First-principles data

CH₃N(CH)CHCN(CH₃)CH₃/Co(0001); rev-vdW-DF2; shortest bond from adsorbate C to surface Co: 1.89 Å; shortest bond from adsorbate N to surface Co: 2.02 Å; longest C-N bond length within the adsorbate: 1.48 Å; C-C bond length within the adsorbate: 1.42 Å